[HSE] α-MoTe2, Ge_Mo: nearest-neighbour Ge–Te distance, charge state +1 = 2.66 Å, displacement of Ge from the lattice site in charge state +1 = 1.11 Å, nearest-neighbour Ge–Te distance, charge state 0 = 2.67 Å, displacement of Ge from the lattice site in charge state 0 = 0.96 Å, nearest-neighbour Ge–Te distance, charge state -1 = 2.66 Å, displacement of Ge from the lattice site in charge state -1 = 0.89 Å